Relaxed structures from a DFT study of interstitial O at the coincidence interface of Al3Sc(111) with O-terminated α-quartz SiO2(0001)

They can include metastable forms and reference structures, such as a clean host or a free molecule. Learned potentials proposed many of the starting structures, and made any amorphous part.

A periodic cell (Al81OSc27), relaxed in r2SCAN:
109
Lattice="12.2598 0 0 0 12.2598 0 0 0 12.2598" pbc="T T T"
Sc 4.091 0.003 0.004
Sc 8.173 0.003 0.001
Al 2.048 2.045 0.003
Al 6.13 2.042 0.003
Al 10.212 2.048 0.001
Sc 0.003 4.084 0
Sc 4.091 4.085 0.001
Sc 8.167 4.08 0.006
Al 6.136 6.125 0.002
Sc 8.172 8.173 0.001
Al 6.134 10.22 0.004
Al 10.215 0.004 2.041
Al 0.002 2.045 2.04
Al 4.081 2.04 2.046
Al 8.171 2.042 2.043
Al 2.047 4.082 2.039
Al 6.128 4.083 2.044
Al 10.213 4.083 2.038
Al 4.093 6.126 2.041
Al 8.171 6.125 2.038
Al 12.256 6.12 2.022
Al 2.051 8.175 2.019
Al 6.133 8.173 2.041
Al 10.209 8.167 2.022
Al 0.002 10.223 2.018
Al 4.082 10.214 2.04
Al 8.171 10.22 2.039
Al 2.042 12.254 2.04
Al 6.128 12.254 2.046
Sc 12.238 8.149 3.999
Sc 0.002 -0.001 4.086
Sc 8.169 0.003 4.083
Al 2.042 2.043 4.09
Al 6.128 2.04 4.092
Al 10.214 2.045 4.079
Sc 0 4.09 4.079
Sc 4.09 4.081 4.084
Sc 8.172 4.084 4.082
Al 2.044 6.119 4.057
Al 6.131 6.127 4.08
Al 10.209 6.121 4.073
Sc 4.086 8.174 4.085
Sc 8.178 8.171 4.078
Al 2.039 10.211 4.053
Al 6.133 10.214 4.091
Al 10.205 10.217 4.057
Sc 4.082 12.254 4.091
Al 2.039 0.027 6.133
Al 10.207 0.029 6.129
Al 4.083 2.044 6.131
Al 8.17 2.046 6.126
Al 0.001 2.066 6.121
Al 2.047 4.098 6.128
Al 6.134 4.084 6.126
Al 10.212 4.088 6.125
Al 0.006 6.143 6.109
Al 4.117 6.12 6.13
Al 8.174 6.124 6.125
Al 2.089 8.06 6.087
Al 6.153 8.174 6.122
Al 10.23 8.179 6.108
Al 4.117 10.211 6.133
Al 8.186 10.218 6.128
Al 12.145 10.26 6.085
Al 6.131 12.255 6.13
O 1.173 9.348 6.997
Sc 4.088 -0.001 8.171
Sc 8.178 0.007 8.174
Sc 12.238 0.085 8.196
Al 6.134 2.046 8.171
Al 2.052 2.067 8.172
Al 10.208 2.063 8.178
Sc 0.001 4.099 8.172
Sc 4.094 4.09 8.175
Sc 8.172 4.084 8.17
Al 2.065 6.142 8.169
Al 6.151 6.121 8.178
Al 10.198 6.112 8.177
Sc 12.209 8.121 8.225
Sc 4.173 8.15 8.197
Sc 8.186 8.172 8.173
Al 6.154 10.223 8.172
Al 10.229 10.236 8.167
Al 2.088 10.257 8.287
Al 2.046 0.028 10.226
Al 6.132 0.005 10.218
Al 10.21 0.011 10.224
Al 4.093 2.044 10.22
Al 8.172 2.047 10.22
Al 12.254 2.063 10.224
Al 2.049 4.088 10.219
Al 6.136 4.085 10.219
Al 10.21 4.087 10.222
Al 4.1 6.122 10.224
Al 8.174 6.123 10.222
Al 12.255 6.111 10.234
Al 2.065 8.179 10.203
Al 6.151 8.165 10.224
Al 10.199 8.167 10.234
Al 0.006 10.235 10.203
Al 4.118 10.217 10.227
Al 8.177 10.221 10.22
Sc 0.001 8.171 12.245
Al 2.046 10.218 12.247
Sc 12.258 0.008 12.254
Al 2.049 6.125 12.256
Al 10.21 6.122 12.257
Sc 4.096 8.171 12.256
Al 10.213 10.221 12.257

A periodic cell (Al81OSc27), relaxed in r2SCAN:
109
Lattice="12.2598 0 0 0 12.2598 0 0 0 12.2598" pbc="T T T"
Sc 0.014 0 0.024
Al 10.216 2.036 0.009
Al 2.052 10.204 0.01
Al 6.123 0.003 2.029
O 0.662 0.649 2.032
Al 4.071 2.037 2.03
Al 8.16 2.041 2.03
Al 12.141 2.233 2.031
Al 2.051 4.055 2.03
Al 6.141 4.082 2.03
Al 10.191 4.135 2.03
Al 0.015 6.109 2.03
Al 4.096 6.127 2.03
Al 8.172 6.128 2.03
Al 2.055 8.147 2.03
Al 6.142 8.158 2.03
Al 10.221 8.152 2.03
Al 12.226 10.101 2.03
Al 4.147 10.177 2.029
Al 8.166 10.206 2.03
Al 2.249 12.134 2.031
Al 10.114 12.213 2.029
Sc 0.013 0 4.037
Al 6.134 2.046 4.07
Al 10.215 2.037 4.053
Sc 0.005 4.099 4.101
Sc 4.115 4.101 4.076
Sc 8.175 4.085 4.079
Al 2.059 6.12 4.07
Al 6.144 6.13 4.078
Al 10.218 6.127 4.082
Sc 0.008 8.14 4.087
Sc 4.097 8.162 4.079
Sc 8.182 8.168 4.077
Al 2.051 10.204 4.051
Al 6.141 10.204 4.082
Al 10.226 10.212 4.082
Sc 4.114 12.253 4.102
Sc 8.154 12.252 4.088
Al 2.11 2.095 4.171
Al 0.004 2.034 6.113
Al 8.183 2.04 6.121
Al 4.11 2.054 6.132
Al 2.067 4.096 6.132
Al 6.143 4.089 6.123
Al 10.22 4.075 6.12
Al 0.009 6.125 6.128
Al 4.102 6.13 6.123
Al 8.183 6.128 6.122
Al 2.053 8.169 6.12
Al 6.142 8.17 6.121
Al 10.226 8.168 6.121
Al 0.011 10.214 6.111
Al 4.089 10.208 6.12
Al 8.182 10.211 6.121
Al 2.048 12.25 6.113
Al 6.138 12.255 6.127
Al 10.228 12.255 6.112
Sc 0.013 -0.001 8.159
Al 2.056 2.042 8.161
Al 6.145 2.042 8.161
Al 10.224 2.037 8.16
Sc 0.007 4.08 8.16
Sc 4.105 4.092 8.16
Sc 8.185 4.083 8.16
Al 2.056 6.131 8.16
Al 6.146 6.13 8.159
Al 10.226 6.126 8.159
Sc 0.01 8.17 8.159
Sc 4.098 8.171 8.16
Sc 8.186 8.172 8.159
Al 2.051 10.211 8.16
Al 6.14 10.212 8.16
Al 10.23 10.216 8.16
Sc 4.094 12.254 8.16
Sc 8.184 12.255 8.159
Al 0.005 2.034 10.206
Al 8.183 2.04 10.199
Al 4.109 2.053 10.188
Al 2.066 4.096 10.189
Al 6.144 4.088 10.197
Al 10.222 4.074 10.2
Al 0.009 6.124 10.192
Al 4.102 6.131 10.197
Al 8.185 6.128 10.198
Al 2.054 8.169 10.199
Al 6.141 8.17 10.199
Al 10.226 8.169 10.198
Al 0.011 10.214 10.209
Al 4.09 10.207 10.199
Al 8.183 10.211 10.199
Al 2.048 12.252 10.206
Al 6.138 12.254 10.193
Al 10.228 12.256 10.209
Al 2.109 2.095 12.148
Al 6.134 2.045 12.249
Sc 0.005 4.099 12.22
Sc 4.115 4.1 12.243
Sc 8.175 4.084 12.241
Al 2.059 6.12 12.25
Al 6.143 6.13 12.242
Al 10.218 6.127 12.238
Sc 0.008 8.141 12.234
Sc 4.098 8.162 12.241
Sc 8.183 8.168 12.242
Al 6.141 10.204 12.238
Al 10.226 10.212 12.237
Sc 4.112 12.252 12.218
Sc 8.154 12.253 12.232

A periodic cell (Al60O49Sc20Si20), relaxed in r2SCAN with the first 24 atoms held:
149
Lattice="8.6688 5.0049 0 -8.6688 5.0049 0 -0.9895 0.6145 26.0755" pbc="T T T"
Si -1.861 3.516 21.544
Si -6.321 6.066 21.567
Si 2.376 6.011 21.687
Si -1.43 8.113 21.749
O 2.099 2.583 21.96
O -2.145 4.993 22.058
O 1.904 7.372 22.425
O -1.345 9.436 22.685
O -1.459 2.54 22.798
O 2.559 5.065 23.048
O -6.461 5.19 22.994
O -0.917 7.055 22.97
Al 2.22 3.282 23.623
Al -2.137 5.674 23.707
Al 2.312 8.431 23.849
Sc 6.624 5.895 24.072
Al -0.446 3.307 24.202
Sc 0.767 5.935 24.161
Al -0.732 8.459 24.285
Al -3.807 3.241 24.42
Al 3.835 5.717 24.376
Sc -4.898 5.806 24.434
Al -7.719 5.936 24.428
Al -3.647 8.241 24.405
Sc -1.063 3.603 0.396
Al 3.336 6.035 0.426
Sc 1.833 8.492 0.445
Al 0.359 1.071 0.512
Al 1.855 3.597 0.498
Al 0.379 6.047 0.499
Al -1.097 8.576 0.478
Al -3.947 3.554 0.643
Al -5.4 6.02 0.582
Al 6.195 6.029 0.574
Al -2.518 6.077 0.617
Sc 4.694 3.51 0.657
Al -1.042 1.888 2.865
Sc 1.839 1.883 2.881
Al -5.402 4.364 2.906
Al -2.48 4.358 2.905
Al 0.382 4.379 2.868
Al 3.26 4.385 2.904
Al 6.175 4.383 2.934
Al -3.94 6.864 2.942
Sc -1.044 6.899 2.88
Al 1.838 6.874 2.871
Sc 4.72 6.859 2.911
Al 0.4 9.393 2.871
Al -6.821 5.21 5.244
Sc 7.633 5.218 5.246
Al 0.418 7.719 5.234
Al -2.47 2.713 5.26
Al 0.402 2.717 5.252
Al 3.289 2.709 5.259
Sc -3.928 5.194 5.268
Al -1.037 5.211 5.257
Sc 1.85 5.221 5.261
Al 4.738 5.211 5.282
Al -2.483 7.705 5.272
Al 3.304 7.701 5.279
Al 0.392 1.016 7.6
Al 1.843 3.566 7.609
Al -5.359 6.017 7.589
Al -2.504 6.016 7.622
Al 0.407 6.042 7.611
Al 6.181 6.036 7.616
Al -1.026 8.534 7.569
Sc 1.873 8.525 7.63
Al -3.925 3.527 7.653
Sc 4.721 3.527 7.661
Sc -1.043 3.552 7.657
Al 3.298 6.032 7.661
Sc 1.894 1.914 9.864
Al 6.321 4.393 9.888
Sc -1.026 6.86 9.906
Al 0.418 9.35 9.947
Al -0.987 1.759 9.95
Al -5.353 4.361 10.021
Al 0.49 4.428 10.039
Al -3.9 6.731 9.988
Sc 4.759 6.862 9.988
Al 3.315 4.398 10.207
Al 1.83 6.809 10.217
Al -2.252 4.268 10.415
Al -7.219 5.503 12.09
Al -2.54 7.601 12.125
O -2.367 3.794 12.244
Al 5.194 4.965 12.221
Al 2.18 3.045 12.434
Al 2.354 8.084 12.473
Sc -4.071 4.774 12.609
Al -0.089 6.798 12.615
Sc -1.167 2.268 12.785
O 0.617 3.448 13.262
O -8.64 5.479 13.354
O -3.384 6.558 13.382
O 5.695 6.203 13.509
O -4.881 3.021 13.595
O 0.937 8.019 13.699
O 3.184 3.135 13.89
O -0.441 5.731 13.951
Si 0.138 4.376 14.512
Si 4.572 6.905 14.474
Si -4.386 7.179 14.51
Si 0.26 9.316 14.472
O 3.545 5.78 15
O -1.007 3.325 15.095
O -5.062 5.793 15.074
O -1.101 8.744 15.109
O -3.396 2.63 15.731
O 1.219 4.663 15.67
O -7.497 4.949 15.652
O -3.523 7.862 15.679
Si 2.543 5.399 16.219
Si -6.101 5.475 16.282
Si -2.121 8.338 16.295
Si -2.019 3.17 16.372
O -2.209 4.618 17.033
O 2.183 6.792 16.967
O 6.247 4.671 17.136
O -5.494 4.272 17.156
O -6.256 6.804 17.191
O -1.519 7.169 17.237
O 3.218 4.363 17.256
O -1.457 2.101 17.445
Si 2.784 7.929 17.946
Si -1.693 5.776 18.046
Si 2.8 3.07 18.137
Si 6.98 5.667 18.166
O 4.135 7.386 18.635
O -0.268 10.027 18.563
O -0.26 5.363 18.652
O 1.502 3.442 19.01
O -4.621 7.747 19.107
O 1.686 8.282 19.065
O -2.79 5.901 19.221
O 6.037 5.803 19.476
Si 0.574 9.252 19.705
Si 0.45 4.404 19.754
Si 4.842 6.787 19.953
Si -3.77 6.81 20.127
O -0.658 3.475 20.452
O -0.392 8.259 20.533
O -7.403 5.402 20.58
O -3.208 2.948 20.847
O 1.173 5.383 20.827
O 3.734 5.999 20.833
O -4.821 5.882 20.95
O -2.872 7.734 21.125

A periodic cell (Al60O49Sc20Si20), relaxed in r2SCAN with the first 24 atoms held:
149
Lattice="8.6688 5.0049 0 -8.6688 5.0049 0 -0.9895 0.6145 26.0755" pbc="T T T"
Si -1.861 3.516 21.544
Si -6.321 6.066 21.567
Si 2.376 6.011 21.687
Si -1.43 8.113 21.749
O 2.099 2.583 21.96
O -2.145 4.993 22.058
O 1.904 7.372 22.425
O -1.345 9.436 22.685
O -1.459 2.54 22.798
O 2.559 5.065 23.048
O -6.461 5.19 22.994
O -0.917 7.055 22.97
Al 2.22 3.282 23.623
Al -2.137 5.674 23.707
Al 2.312 8.431 23.849
Sc 6.624 5.895 24.072
Al -0.446 3.307 24.202
Sc 0.767 5.935 24.161
Al -0.732 8.459 24.285
Al -3.807 3.241 24.42
Al 3.835 5.717 24.376
Sc -4.898 5.806 24.434
Al -7.719 5.936 24.428
Al -3.647 8.241 24.405
Sc -1.089 3.529 0.404
Al 3.306 5.959 0.431
Sc 1.806 8.421 0.434
Al 0.33 0.997 0.511
Al 1.822 3.521 0.496
Al 0.348 5.976 0.49
Al -1.124 8.507 0.479
Sc 4.658 3.431 0.632
Al -3.978 3.478 0.626
Al -5.42 5.935 0.596
Al -2.54 6.007 0.614
Al 6.167 5.961 0.567
Al -1.091 1.759 2.861
Sc 1.787 1.755 2.883
Al -5.45 4.236 2.894
Al -2.531 4.233 2.892
Al 0.334 4.25 2.856
Al 3.213 4.258 2.883
Al 6.131 4.255 2.911
Al -3.986 6.737 2.926
Al 1.789 6.748 2.859
Sc 4.671 6.734 2.892
Sc -1.089 6.767 2.878
Al 0.351 9.265 2.858
Al -2.539 2.534 5.234
Al 0.333 2.536 5.248
Al 3.215 2.525 5.246
Al -6.886 5.03 5.242
Al -1.102 5.029 5.247
Sc 1.775 5.027 5.229
Al 4.667 5.03 5.239
Sc 7.576 5.038 5.231
Al -2.542 7.526 5.246
Al 0.355 7.538 5.228
Al 3.23 7.523 5.25
Sc -3.995 5.024 5.257
Al 0.323 0.789 7.637
Al -4.001 3.334 7.6
Sc -1.134 3.299 7.62
Al 1.757 3.321 7.646
Sc 4.643 3.301 7.574
Al -5.461 5.812 7.596
Al -2.571 5.801 7.615
Al 0.325 5.808 7.597
Al 3.199 5.799 7.588
Al 6.124 5.796 7.551
Al -1.105 8.31 7.558
Sc 1.791 8.302 7.612
Al 6.142 4.104 9.831
Sc 4.733 6.619 9.822
Sc -1.127 6.605 9.922
Al 0.286 9.073 9.936
Sc 1.834 1.587 10.014
Al -5.425 4.062 9.991
Al 0.348 4.119 9.999
Al 3.258 4.138 10.034
Al -3.95 6.598 9.966
Al -1.091 1.509 10.056
Al 1.716 6.493 10.148
Al -2.444 4.067 10.236
O 1.752 6.646 12.065
Al 3.428 7.153 12.061
Al -7.57 5.268 12.233
Al 5.567 5.334 12.188
Al -2.37 7.735 12.175
Al 2.181 3.035 12.398
Sc -4.162 4.932 12.432
Sc -0.964 2.563 12.763
Al 0.208 7.185 12.756
O 0.723 3.775 13.208
O -3.344 6.632 13.326
O -4.691 3.11 13.519
O 0.943 8.765 13.461
O -0.004 0.948 13.635
O 6.029 6.466 13.649
O 3.26 3.223 13.78
O -0.153 6.124 14.119
Si 0.326 4.671 14.518
Si 4.8 7.094 14.517
Si -4.332 7.279 14.457
Si 0.235 9.687 14.625
O -0.885 3.65 15.063
O -5.056 5.933 15.065
O 3.82 5.922 15.06
O -1.003 8.853 15.191
O 1.47 4.764 15.647
O -3.466 7.984 15.62
O -3.298 2.936 15.755
O -7.486 5.175 15.828
Si 2.74 5.573 16.225
Si -6.034 5.68 16.338
Si -2.114 8.509 16.311
Si -1.882 3.415 16.351
O 2.294 7 16.856
O -2.099 4.844 17.026
O 6.245 4.904 17.046
O -5.439 4.491 17.238
O -6.133 7.044 17.184
O -1.359 2.287 17.396
O 3.335 4.597 17.372
O -1.554 7.405 17.353
Si 2.796 8.105 17.926
Si 6.992 5.856 18.113
Si -1.683 5.974 18.097
Si 2.847 3.278 18.183
O -0.304 10.153 18.567
O -0.271 5.55 18.74
O 4.103 7.549 18.674
O 1.48 3.6 18.963
O 1.607 8.363 18.974
O -2.838 6.004 19.215
O -4.645 7.901 19.217
O 6.02 5.954 19.401
Si 0.521 9.317 19.677
Si 0.41 4.491 19.764
Si 4.804 6.865 19.947
Si -3.804 6.882 20.158
O -0.697 3.507 20.402
O -0.436 8.3 20.497
O -7.418 5.415 20.588
O 3.7 6.011 20.776
O -3.245 2.961 20.914
O 1.129 5.388 20.898
O -4.832 5.895 20.933
O -2.895 7.753 21.184

A periodic cell (Al60O49Sc20Si20), relaxed in r2SCAN with the first 24 atoms held:
149
Lattice="8.6688 5.0049 0 -8.6688 5.0049 0 -0.9895 0.6145 26.0755" pbc="T T T"
Si -1.861 3.516 21.544
Si -6.321 6.066 21.567
Si 2.376 6.011 21.687
Si -1.43 8.113 21.749
O 2.099 2.583 21.96
O -2.145 4.993 22.058
O 1.904 7.372 22.425
O -1.345 9.436 22.685
O -1.459 2.54 22.798
O 2.559 5.065 23.048
O -6.461 5.19 22.994
O -0.917 7.055 22.97
Al 2.22 3.282 23.623
Al -2.137 5.674 23.707
Al 2.312 8.431 23.849
Sc 6.624 5.895 24.072
Al -0.446 3.307 24.202
Sc 0.767 5.935 24.161
Al -0.732 8.459 24.285
Al -3.807 3.241 24.42
Al 3.835 5.717 24.376
Sc -4.898 5.806 24.434
Al -7.719 5.936 24.428
Al -3.647 8.241 24.405
Sc -1.096 3.589 0.397
Al 3.301 6.02 0.427
Sc 1.797 8.479 0.445
Al 0.325 1.057 0.511
Al 1.815 3.585 0.503
Al 0.342 6.035 0.496
Al -1.132 8.564 0.48
Al -3.987 3.533 0.631
Sc 4.652 3.493 0.648
Al -5.432 6.002 0.587
Al 6.16 6.016 0.574
Al -2.555 6.063 0.624
Al -1.106 1.859 2.867
Sc 1.779 1.857 2.885
Al -5.464 4.34 2.896
Al -2.547 4.334 2.899
Al 0.324 4.357 2.861
Al 3.199 4.363 2.902
Al 6.111 4.359 2.936
Al -4.003 6.846 2.943
Sc 4.652 6.836 2.904
Sc -1.11 6.873 2.889
Al 1.768 6.851 2.873
Al 0.331 9.366 2.877
Al -2.574 2.676 5.242
Al 0.313 2.682 5.235
Al -6.913 5.172 5.245
Al 3.2 2.68 5.271
Sc -4.023 5.17 5.259
Al -1.133 5.19 5.255
Sc 1.752 5.189 5.261
Al 4.642 5.173 5.271
Sc 7.539 5.175 5.264
Al -2.575 7.677 5.282
Al 0.315 7.679 5.251
Al 3.202 7.673 5.265
Al 0.285 0.975 7.602
Al -4.05 3.498 7.607
Sc -1.147 3.514 7.572
Al 1.732 3.534 7.619
Al -5.468 5.994 7.602
Al -2.622 5.993 7.647
Al 3.198 6.004 7.634
Al 6.061 6.003 7.609
Al -1.146 8.481 7.637
Sc 1.739 8.482 7.628
Sc 4.618 3.505 7.667
Al 0.281 6.003 7.653
Al -1.153 1.817 9.853
Sc 1.733 1.862 9.872
Al -2.614 4.307 9.939
Al -5.515 4.291 9.956
Al 6.177 4.339 10.014
Al -4.076 6.797 10.04
Sc 4.619 6.815 9.979
Al 0.285 9.337 10.044
Al 0.281 4.33 10.07
Al 3.141 4.363 10.116
Sc -1.209 6.789 10.064
Al 1.702 6.758 10.178
Al -7.064 5.442 12.148
Al 4.948 4.463 12.259
Al 2.466 2.957 12.356
Sc -4.109 4.518 12.428
Al 2.422 7.977 12.445
Al -1.606 5.259 12.511
Al 0.155 6.942 12.507
Sc -1.312 1.822 12.625
O -2.138 3.585 12.857
O 4.138 3.154 13.311
O -8.525 5.425 13.397
O 5.614 5.783 13.406
O -3.039 5.975 13.506
O 3.879 7.786 13.486
O 1.424 3.434 13.67
O -0.223 5.483 13.692
O 1.044 7.976 13.795
Si -3.969 6.994 14.336
Si 4.688 6.718 14.402
Si 0.394 9.3 14.543
Si 0.472 4.295 14.593
O -5.16 6.054 14.927
O 3.661 5.694 15.101
O -0.636 3.273 15.226
O -0.966 8.743 15.183
O -3.126 2.527 15.503
O -3.312 7.733 15.59
O -7.391 4.973 15.713
O 1.205 5.021 15.826
Si -6.029 5.669 16.244
Si -1.846 3.131 16.296
Si 2.617 5.586 16.333
Si -2.005 8.301 16.329
O 2.37 7.076 16.895
O -2.147 4.58 16.951
O 6.243 4.617 17.142
O -6.24 7.012 17.11
O -5.328 4.541 17.174
O -1.434 7.134 17.282
O -1.448 2.069 17.446
O 3.205 4.561 17.434
Si 2.913 8.18 17.936
Si -1.663 5.709 18.023
Si 2.832 3.169 18.177
Si 6.953 5.65 18.163
O 4.223 7.57 18.64
O -0.303 10.015 18.583
O -0.239 5.3 18.652
O 1.76 8.433 19.028
O 1.545 3.416 19.102
O -4.562 7.744 19.066
O -2.79 5.84 19.178
O 5.982 5.809 19.447
Si 0.576 9.28 19.717
Si 0.459 4.38 19.79
Si 4.83 6.832 19.939
Si -3.749 6.777 20.09
O -0.669 3.448 20.45
O -0.353 8.252 20.55
O -7.445 5.441 20.607
O 3.679 6.031 20.752
O -3.22 2.93 20.901
O 1.142 5.379 20.867
O -4.834 5.881 20.908
O -2.845 7.702 21.087

A periodic cell (Al60O48Sc20Si20), relaxed in r2SCAN with the first 24 atoms held:
148
Lattice="8.6688 5.0049 0 -8.6688 5.0049 0 -0.9895 0.6145 26.0755" pbc="T T T"
Si -1.861 3.516 21.544
Si -6.321 6.066 21.567
Si 2.376 6.011 21.687
Si -1.43 8.113 21.749
O 2.099 2.583 21.96
O -2.145 4.993 22.058
O 1.904 7.372 22.425
O -1.345 9.436 22.685
O -1.459 2.54 22.798
O 2.559 5.065 23.048
O -6.461 5.19 22.994
O -0.917 7.055 22.97
Al 2.22 3.282 23.623
Al -2.137 5.674 23.707
Al 2.312 8.431 23.849
Sc 6.624 5.895 24.072
Al -0.446 3.307 24.202
Sc 0.767 5.935 24.161
Al -0.732 8.459 24.285
Al -3.807 3.241 24.42
Al 3.835 5.717 24.376
Sc -4.898 5.806 24.434
Al -7.719 5.936 24.428
Al -3.647 8.241 24.405
Sc -1.107 3.59 0.404
Al 3.291 6.022 0.43
Sc 1.785 8.48 0.449
Al 0.314 1.058 0.513
Al 1.803 3.586 0.51
Al 0.33 6.036 0.499
Al -1.142 8.564 0.483
Al -3.998 3.532 0.633
Al -5.443 6.002 0.593
Al 6.147 6.017 0.579
Al -2.569 6.063 0.63
Sc 4.639 3.493 0.652
Al -1.127 1.863 2.874
Sc 1.756 1.859 2.892
Al -5.484 4.342 2.902
Al -2.569 4.338 2.909
Al 0.303 4.36 2.871
Al 3.176 4.364 2.911
Al 6.088 4.361 2.942
Sc 4.631 6.838 2.913
Sc -1.131 6.876 2.895
Al 1.748 6.855 2.883
Al 0.309 9.369 2.882
Al -4.024 6.85 2.954
Al -6.943 5.177 5.25
Al -2.604 2.68 5.259
Al 0.282 2.686 5.251
Al 3.168 2.682 5.285
Sc -4.053 5.172 5.272
Al -1.164 5.194 5.265
Sc 1.72 5.193 5.278
Al 4.611 5.172 5.281
Sc 7.508 5.179 5.266
Al -2.604 7.678 5.296
Al 0.281 7.683 5.259
Al 3.175 7.674 5.277
Al 0.25 0.987 7.599
Al -4.085 3.508 7.633
Sc -1.192 3.537 7.604
Al 1.694 3.54 7.643
Al -5.51 6.001 7.612
Al 6.015 6.013 7.61
Al -1.184 8.5 7.646
Sc 1.697 8.486 7.634
Sc 4.582 3.51 7.697
Al -2.657 6.002 7.66
Al 0.24 6.012 7.672
Al 3.158 6.008 7.655
Al -1.204 1.816 9.803
Sc 1.692 1.864 9.894
Al -5.57 4.29 9.939
Al 6.15 4.36 10.041
Al -4.11 6.792 10.039
Sc 4.569 6.816 10.01
Al 0.234 9.349 10.036
Al -2.663 4.272 10.062
Sc -1.245 6.804 10.063
Al 0.213 4.308 10.168
Al 3.107 4.358 10.173
Al 1.656 6.744 10.163
Al -7.108 5.424 12.14
Al 4.947 4.458 12.294
Al 2.525 2.908 12.406
Sc -4.303 4.762 12.427
Al 2.397 7.952 12.408
Sc -1.279 1.694 12.514
Al -1.587 4.964 12.452
Al 0.069 6.87 12.511
O 4.245 3.084 13.338
O -8.544 5.377 13.398
O 5.582 5.855 13.387
O -4.793 2.89 13.454
O -0.209 5.402 13.644
O -2.951 5.867 13.58
O 1.562 3.41 13.771
O 1.024 7.917 13.765
Si 4.648 6.796 14.369
Si -3.872 6.929 14.378
Si 0.405 9.246 14.532
Si 0.504 4.256 14.581
O -5.109 5.999 14.907
O 3.609 5.775 15.065
O -0.658 3.25 15.156
O -0.948 8.703 15.199
O -3.147 2.595 15.465
O -7.354 4.93 15.674
O -3.276 7.667 15.659
O 1.162 5.034 15.831
Si -6.004 5.637 16.219
Si -1.847 3.147 16.264
Si 2.588 5.593 16.314
Si -1.973 8.285 16.366
O -2.108 4.601 16.926
O 2.338 7.062 16.924
O 6.255 4.618 17.138
O -6.228 6.988 17.075
O -5.317 4.52 17.17
O -1.383 7.15 17.342
O -1.464 2.075 17.41
O 3.206 4.537 17.373
Si 2.906 8.171 17.944
Si -1.639 5.704 18.034
Si 2.843 3.152 18.141
Si 6.957 5.663 18.153
O 4.217 7.557 18.64
O -0.294 10.037 18.576
O -0.222 5.274 18.659
O -4.547 7.733 19.031
O 1.763 8.449 19.039
O 1.565 3.401 19.083
O -2.782 5.822 19.175
O 5.991 5.819 19.439
Si 0.571 9.293 19.718
Si 0.478 4.354 19.791
Si 4.832 6.83 19.939
Si -3.744 6.772 20.076
O -0.658 3.435 20.458
O -0.359 8.261 20.544
O -7.455 5.451 20.614
O 3.687 6.031 20.759
O -3.218 2.935 20.894
O 1.155 5.364 20.862
O -4.839 5.886 20.893
O -2.842 7.697 21.076
